* Rb₂HgF₈ in C2/m: r2SCAN magnetic moment per atom 0.00 Bohr magnetons per atom
* Sc₄Co₂NiGa in R3̄m: r2SCAN magnetic moment per atom 0.22 Bohr magnetons per atom
* BaMnCr2O8 in P-3m1: r2SCAN+U magnetic moment per atom 0.42 Bohr magnetons per atom
* Pb₂CoTeO₆ in R3̄: r2SCAN+U magnetic moment per atom 0.00 Bohr magnetons per atom
* BaCuOsO₅ in C2/c: r2SCAN+U magnetic moment per atom 0.00 Bohr magnetons per atom
* CrSnO(BO3) in Pnma: r2SCAN+U magnetic moment per atom 0.00 Bohr magnetons per atom
* TlBiMnF₆ in P3̄1c: r2SCAN+U magnetic moment per atom 0.56 Bohr magnetons per atom
* BaCo(SeO₃)₂ in Pnma: r2SCAN+U magnetic moment per atom 0.00 Bohr magnetons per atom
* FeCoAl₂ in P4/mmm: r2SCAN magnetic moment per atom 0.21 Bohr magnetons per atom
* Mn₅Pd₆Ag in Immm: r2SCAN magnetic moment per atom 0.00 Bohr magnetons per atom
* K₂MnBr₆ in P2₁/c: r2SCAN+U+rVV10 magnetic moment per atom 0.33 Bohr magnetons per atom
* Rb₄VBr₆ in R3̄c: r2SCAN+U+rVV10 magnetic moment per atom 0.27 Bohr magnetons per atom
* FeNi₆Pt in P4/mmm: r2SCAN magnetic moment per atom 0.98 Bohr magnetons per atom
* Rb₂LiNp₃S₈ in P1: r2SCAN+rVV10 magnetic moment per atom 0.57 Bohr magnetons per atom
* NaCrPo₂ in P3̄m1: r2SCAN+rVV10 magnetic moment per atom 0.75 Bohr magnetons per atom
* KCoAlCl6 in C2: r2SCAN+U+rVV10 magnetic moment per atom 0.00 Bohr magnetons per atom
* AcNpO5 in Immm: r2SCAN magnetic moment per atom 0.00 Bohr magnetons per atom
* GdIrH₃ in Cmcm: r2SCAN magnetic moment per atom 1.41 Bohr magnetons per atom
* Li₂CeAlH₈ in P1̄: r2SCAN magnetic moment per atom 0.08 Bohr magnetons per atom
* CuNiInF₆ in P3̄1c: r2SCAN+U magnetic moment per atom 0.00 Bohr magnetons per atom
* Cs3UBr6 in P21/c: r2SCAN+U magnetic moment per atom 0.30 Bohr magnetons per atom
* K2UI2Cl4 in C2/m: r2SCAN+U magnetic moment per atom 0.22 Bohr magnetons per atom
* Tl₃YNp₂Se₆ in C2/m: r2SCAN+rVV10 magnetic moment per atom 0.67 Bohr magnetons per atom
* CrNiPt in Imm2: r2SCAN magnetic moment per atom 0.00 Bohr magnetons per atom